DFT results

r²SCAN run on amorphous multicomponent oxide with In, Ga and Zn cations in a mole ratio of 5:1:3, 18 non-hydroxyl O atoms (those within 4 Å of the defect) at an O vacancy holding two H (charge +2; as one H on metal and a hydroxyl; the missing O was bonded to 2 In and 2 Zn; nearest metals In at 1.9 Å, Zn at 2.1 Å, Zn at 2.2 Å, In at 2.6 Å and Zn at 3.7 Å) (remark: not checked against measurements; a learned potential made the glass; without the cell's charged background, about 0.2 eV higher per unit of positive charge) finished: mean O 1s binding energy shift in the initial-state approximation, relative to the same atoms without the defect = 0.16 eV
HSE06-D3(BJ)//r2SCAN+rVV10 run on bare rutile GeO2(110), etch step *Ge + *OH + HCl(g) → *Ge-Cl + H2O(g) (HCl turning OH into H2O; once the site has reacted with 1 HCl), 1.07 nm² cell (remark: not checked against measurements; a better way to the gas may need less; sensitive to the slab's thickness) finished: desorption energy of the gas-phase product = 2.07 eV
r²SCAN run on ZB gallium(III) arsenide, Ga antisite on the As site (Ga_{As}), overall spin moment 3 μB when the defect charge is +1, 2 μB when it is 0 (remark: the spin is unsure; one charge would lose its carrier to a band; such energies were too low in their lab check) finished: E_em for electron capture at q = +1 (vertical, if radiative) = 0.81 eV, vertical photoionization energy for hole emission from charge state +1 = 0.15 eV
DD-r2SCAN run on hexagonal lanthanum(III) oxide [P-3m1], Ni on the La site (Ni_{La}), overall spin moment 1 μB when the defect charge is -2, 0 μB when it is -3 (remark: it has rearranged away from the named sites; a lower electronic state was found; the host also self-traps holes; such values missed their lab check) finished: vertical photoluminescence energy for hole capture at charge -3 = 3.95 eV
HSE06-D3(BJ)//r2SCAN+rVV10 run on amorphous Si2N2O with 1.7 NH2, 3.4 OH and 3.4 NH per nm², etch step (*NH)2(*O)Si(OH) + HF(g) + NH3(g) → (*NH)2(*O)SiF + H2O(g) + NH3(g) (HF replacing OH, with NH3 as the proton's relay), at the Si that starts bonded to O at 1.62, O at 1.66, N at 1.70 and N at 1.73 Å, whose 1.62 Å bond breaks, 1.18 nm² cell (remark: not checked against measurements; a proton is already shared or passed in the adsorbed state; one patch of a glass that a learned potential made; one site of one small amorphous model; the surface is metastable, as it has a lower form) finished: ΔE_ads of the co-adsorbed reactant pair (negative if favorable) = -1.74 eV
LAK on r2SCAN+rVV10 geometries run on 2H-MoSe2 (P63/mmc) with I on 1% of the Se sites (3.2×10²⁰ cm⁻³), bulk layered crystal, periodic array of neutral dopants, at the undoped r2SCAN+rVV10 lattice, no spin-orbit coupling (remark: not checked against measurements; its carriers are neither clearly free nor bound) finished: undoped-host energy of the conduction valley 0.25 of the way from K toward H, measured from the CBM = 0.172 eV, E_v − E_v,K (undoped host) = 0.315 eV, shift on doping of the K hole-valley depth below the valence band maximum = -0.009 eV
GGA-PBEsol run on bare Mo(110), band of the antisymmetric Si-C stretch of CH3 bonded to Mo and Si (one mode per cell) at the reacting site before the step Cl* + SiMe3* → SiMe3Cl (earlier: SiMe3Cl dissociates at its bond to Cl), 1.1 nm² cell (remark: such values missed their lab check in r2SCAN+rVV10) finished: harmonic frequency ω = 637 cm-1
LDA run on zinc blende AlN co-doped with 16.7% Be and 16.7% Zr on the cation sites, cell and ions relaxed to zero stress, single Al32Be8Zr8N48 SQS cell (remark: not checked against measurements) finished: a lattice parameter = 4.380 Å
r2SCAN ΔSCF on HSE06 geometries run on amorphous HfO2 on amorphous InGa3Zn2O8, O atom (bonded to 1 H at 0.97 Å, 1 Zn at 2.02 Å, 1 In at 2.18 Å and 1 Hf at 2.30 Å; bonded to the added H; 0.1 Å into the amorphous InGa3Zn2O8 from the interface) at a Ga vacancy with added H (charge +1; spin moment 1 μB; 1.4 Å into the amorphous InGa3Zn2O8 from the interface) in a stack (remark: atoms' shifts narrowly missed their lab check; one small model of the interface; the mean of any spin-split line; includes a wider rearrangement of the stack; atoms move off their sites; the passivant doesn't stay bonded at the defect) finished: O 1s core-level shift with respect to the mean binding energy in the interior of a-InGa3Zn2O8 without the defect = 1.52 eV
GGA-PBEsol run on manganese-containing Σ = 3 (112)[1-10] symmetrical tilt boundary in face-centred cubic Cu, substitutional solute on the Cu site, 1.6 atoms nm⁻² finished: Mn solute magnetic moment = 3.63 μB
RPBE on r2SCAN geometries run on substitutional La on the Hf site in amorphous Hf41Si11N48, arithmetic mean over sites (remark: not checked against measurements; a learned potential made the glass; sites were chosen for an easy hop of the host's atom) finished: impurity–vacancy binding energy with a neighboring V_Hf (positive values mean attraction) = 0.47 eV
PBEsol ΔSCF on r2SCAN+rVV10 geometries run on pristine Ru(0001), surface Ru atom (bonded to 9 Ru, and to S of the adsorbate; 0.1 Å above the adsorbate-free surface's top heavy atom) beside intact adsorbed COS, coverage 0.99 × 10¹⁴ cm⁻² (remark: its lab check passed, but had no case like this; at best metastable, as a reacted form is lower) finished: Ru 3d5/2 core-level binding energy relative to E_F (calibrated against one experimental peak) = 279.74 eV, Ru 3d5/2 binding energy shift relative to the substrate peak = -0.25 eV
ωB97M-V/SMD//B3LYP-D4 run on the aqueous cleavage of the Ge-Ge bond of GeH2-Ge on an edge of a ten-atom cage cut from germanium and capped with H, as on a (100) face (a cluster model of germanium) by water, 3 further explicit waters, in pure water, direct path with no adduct (remark: this method missed its lab check) finished: reactant complex (RC) electronic energy relative to infinitely separated reactants = -27.7 kJ mol⁻¹, electronic energy of the first intermediate relative to the separated reactants (with the bond broken and a new group on the center) = 107.8 kJ/mol, electronic energy of the hydrogen-transfer transition state (TS2) referenced to the infinitely separated reactants = 111.6 kJ mol⁻¹, ΔE_el(separated reactants → IM2, bond broken and new group on the central atom) = 107.4 kJ mol⁻¹, electronic energy change from the separated reactants to transition state 3 (hydrogen transfer) = 117.4 kJ mol⁻¹, E_el(product complex) − E_el(separated reactants) = 6.8 kJ mol⁻¹
HSE06-D3(BJ)//r2SCAN+rVV10 with a ωB97M-V cluster correction run on Ge(100)-(2×1):H with one H per dimer atom, etch step (*Ge)GeI3 → *GeI + GeI2(g) (GeI2 leaving; once the site has reacted with 2 HI), supercell cross-section 1.28 nm² (remark: not checked against measurements; may include the relief of strain in an etched pit) finished: reaction energy, products adsorbed (before desorption) = 0.25 eV
harmonic transition-state theory on optB88-vdW//rev-vdW-DF2 run on decomposition of TaI5* to TaI4* + I* over silicon-terminated TaSi2(10-12) with preadsorbed chlorine (7.9 atoms/nm²), cell cross-section 1.53 nm^2 (remark: the same calculation in rev-vdW-DF2 missed its lab check on clean surfaces' barriers; the surface itself rearranges; counts from the reactant's rearranged layer; the top may be too high, as its layer is in a higher form than the reactant's; may include a further rebuilding of the surface; any barrier to entering the layer is left out; only an estimate, as no saddle converged; may be too fast, as any rise to the separated fragments isn't counted) finished: base-10 logarithm of the reaction probability per incident gas molecule at 300 °C, if not blocked by the layer = -6.1
r²SCAN run on amorphous Ga2O3, O atom (bonded to 3 Ga; 2.45 Å from the defect) at an O vacancy holding one H (charge +1; as H on metal; the missing O was bonded to 3 Ga; nearest metals Ga at 2.0 Å, Ga at 2.0 Å, Ga at 2.2 Å, Ga at 3.1 Å and Ga at 3.3 Å) (remark: not checked against measurements; a learned potential made the glass; without the cell's charged background, about 0.2 eV higher per unit of positive charge; with the core hole its sign may differ) finished: initial-state O 1s core-level shift (CLS) from the mean O binding energy in the defect-free film = 0.90 eV, initial-state chemical shift of the O 1s XPS binding energy from the same atom's defect-free value = 0.76 eV
HSE06 (partly with r2SCAN force constants) + T-matrix and Boltzmann transport run on zinc-blende indium(III) arsenide, Gd on the In site (Gd_{In}), charge q = 0, n_def = 1×10²⁰ cm⁻³ (remark: the same calculation in r2SCAN missed its lab check) finished: lattice thermal conductivity at 300 K with defect scattering from the mass difference only = 24.1 W/(m K), lattice thermal conductivity at 300 K with defect scattering from force-constant changes only = 14.4 W/(m K)
r2SCAN+rVV10 on rescaled rev-vdW-DF2 geometries run on Mg in place of one Ni atom 4.3 Å below the Al-terminated NiAl(100) surface (remark: the same calculation in rev-vdW-DF2 missed its lab check on pure metals; the clean slab may be magnetic) finished: Mg_Ni defect formation energy (μ_Mg from solid Mg, μ_Ni from ferromagnetic bulk Ni) = 2.27 eV
rev-vdW-DF2 run on CH2OH* → HCHO* + H* on θ-CuAl2(101) (Al/Cu-terminated) (remark: this method missed its lab check) finished: activation barrier relative to the adsorbed reactant = 0.61 eV
r²SCAN run on H_i at the (11-21) twin boundary in WC-type TaN, 0.66 nm² per solute atom (remark: not checked against measurements; the host has moments that may be an artifact) finished: Rice-Wang ΔW_sep per solute, no solute migration to a better surface site after cleavage (< 0 embrittling) = -1.59 eV, ΔW_sep per unit area, no solute redistribution after cleavage = -0.39 J/m², ΔE_seg,FS of an interstitial solute from bulk TaN, no solute repositioning after cleavage (negative if bound) = -1.75 eV
B2GP-PLYP-D3(BJ)//ωB97X-D3(BJ) run on gas-phase dissociative electron attachment e⁻ + TiEt4 → TiEt3⁻ (rearranged) + C2H5 (remark: not checked against measurements; a ground state's spin is unsure) finished: thermochemical reaction threshold ΔE(0 K) = 2.33 eV
PBEsol on HSE06 geometries run on ordered Hf0.5Zr0.5O2 [Pc], Ta-vacancy pair (Ta_{Hf}–V_{O}), polar orthorhombic phase, Hf and Zr in alternate (001) planes, charge -2, spin 1/2, on the O site with 1 Hf and 2 Zr at a mean 2.11 Å, about C1 symmetry, nucleus: Zr with 6 O at 2.16 to 2.46 Å and 1 Ta at 2.83 Å, 2.83 Å from the atom with the most spin (remark: hardly checked against measurements for such a metal; the isotropic part is numerically unsure by about 3 MHz; the isotropic part lacks core polarization) finished: isotropic component of the ⁹¹Zr hyperfine tensor = 20.0 MHz
ωB97M-V/SMD//B3LYP-D4 run on the aqueous oxidation of the Si-Sb bond of SiF3-SbH2 (a cluster model of antimony-doped silicon) by HO2⁻, 3 further explicit waters, etchant at 1 mol/L, multistep oxidation (remark: this method missed its lab check) finished: ΔG of the reactant complex vs. separated reactants (25 °C) = 18.9 kJ mol⁻¹, relative Gibbs energy of the intermediate adduct (25 °C, separated reactants taken as zero) = -50.9 kJ mol⁻¹, Gibbs free energy of TS2 (Sb–O bond formation, Si–Sb and O–O bond cleavage, H transfer) relative to the separated reactants at 25 °C = -26.0 kJ mol⁻¹, Gibbs energy ΔG of the post-reactive complex relative to the reactants at infinite separation (25 °C) = -486.3 kJ mol⁻¹
ωB97M-V/C-PCM//B3LYP-D4 run on Si–O bond cleavage in SiF3-OHf(OH)3 (hafnium silicate cluster model) by HF in aqueous solution, 1 M etchant, 3 more waters treated explicitly, associative channel (remark: this method missed its lab check; includes the metal's uptake of water; the metal may hold too few waters; forms with a further bridge, which can be much lower, were left out) finished: Gibbs free energy change for forming the third intermediate (adduct) from the isolated reactants at 25 °C = -78.7 kJ mol⁻¹, free energy of the adduct INT4 relative to the isolated reactants at 25 °C = -70.8 kJ mol⁻¹, G(TS5, Si–O cleavage) − G(separated reactants) at 25 °C = -49.5 kJ mol⁻¹, Gibbs energy ΔG of the post-reactive complex relative to the reactants at infinite separation (25 °C) = -60.8 kJ mol⁻¹
ωB97X-D3(BJ) run on gas-phase oxidative addition of HBr to Rh(acac) to give RhH(acac)Br, acac: acetylacetonate (remark: a ground state's spin is unsure) finished: ΔS_r(T = 298 K, P = 1 bar) = -155.9 J/(mol K), ZPE contribution to the enthalpy of reaction = 11.1 kJ mol⁻¹
rev-vdW-DF2 run on hydroxylated monoclinic HfO2(-111), with 2.3 terminal OH and 2.3 bridging OH per nm², band of the bend of OH bonded to Al and Hf (mixed with the Al-C stretch of CH3 bonded to Al and Hf; the lower in wavenumber of 2 such; one mode per cell) at the reacting site after the step O-H* + AlMe3 → O-AlMe2* + CH4, 1.3 nm² cell (remark: not checked against measurements; the product may have lower forms) finished: IR band intensity per simulation cell (electric field along the surface normal) = 2.0 km/mol
LC-ωPBE-D3(BJ)/SMD//B3LYP-D4 run on the aqueous reaction H3PO4 + Ge(OH)(SiH3)3 → H2O + P(O)(OH)2(OGe(SiH3)3), undissociated molecules at 1 mol/L in pure water, no explicit solvent (remark: checked against only a few measurements) finished: Gibbs free energy of reaction at 25 °C = -20.0 kJ mol⁻¹
HSE run on carbon [Fd-3m], Al-Si pair (Al_{C}–Si_{C}), minimum-energy configuration at every charge state finished: Ω_rel for q = +1 with E_F at the valence-band maximum = 15.1 Å³, relaxation volume (charge state +1, electron reservoir at the CBM) = 15.9 Å³, dE_f/dε_∥ ((001) biaxial strain, tension positive, charge state +1, E_F = E_VBM) = -779 meV/%, strain derivative of the defect formation energy for uniaxial stress along [110] (tensile strain positive), charge state +1, E_F at the VBM, minimum over defect orientations = -537 meV/%, formation energy change per unit tensile strain under [110] uniaxial stress, highest value over orientations, q = +1, E_F at the valence band maximum = -234 meV/%
r²SCAN run on amorphous In-Ga oxide (In:Ga = 1:5), Ga atom (bonded to 4 O; 2.88 Å from the defect) at interstitial H (charge -1; as H on metal; nearest metals Ga at 1.5 Å, Ga at 2.7 Å, Ga at 2.9 Å, In at 3.2 Å and Ga at 3.3 Å) (remark: not checked against measurements; a learned potential made the glass; usually not the lowest form at this charge; includes a lasting rearrangement of the glass; without the cell's charged background, about 0.2 eV higher per unit of positive charge; with the core hole its sign may differ) finished: initial-state Ga 1s core-level shift (CLS) from the mean Ga binding energy in the defect-free film = 0.02 eV, initial-state chemical shift of the Ga 1s XPS binding energy from the same atom's defect-free value = -0.01 eV
HSE06 ΔSCF on r2SCAN+rVV10 geometries run on α-cristobalite SiO2(101) with 4.9 Q³ silanols/nm², surface O atom (bonded to Si, and to Zn of the adsorbate; 0.4 Å below the adsorbate-free surface's top heavy atom) beside the adsorbed product of the step O-ZnCl* + H → O-Zn* + HCl (earlier: ZnCl2 binds at O-H and loses Cl as HCl), coverage 0.61 × 10¹⁴ cm⁻² (remark: its lab check passed, but had no case like this; the product may have lower forms) finished: BE(O 1s) relative to E_vac of the surface prior to adsorption (single-line experimental calibration) = 536.28 eV, O 1s binding energy shift relative to the substrate peak = -1.67 eV
HSE run on ordered In0.25Al0.75As [P-43m], B on the As site (B_{As}), atomically ordered alloy (remark: not converged with the cell's size) finished: PL FWHM (300 K, electron capture, initial charge -1) = 0.29 eV
HISS run on O interstitial near the interface between Al2O3 and Ga-terminated GaAs(001), 1.4 Å into the amorphous Al2O3 from interface 2, the lower cation-terminated (001) face of GaAs against Al2O3, bonded to 1 Al + 1 O at charge 0, bonded to 1 Al + 1 Ga at charge -2 (remark: one site in one model; shallow levels aren't counted) finished: charge state stable throughout the band gap of GaAs = -2 e